Simulation summary

crystal & symmetry & system & method & relative energy E_rel vs. the P63mc (form 1) polymorph [meV per atom] \\
\hline
wurtzite SiC & - & B4-type starting model & PET-OMat-S (machine-learned potential) & 7.64 \\
6H-ZnS & P6_3mc & P63mc (form 2) before relaxation & PET-MAD-S 1.6 (machine-learned potential) & -0.52 \\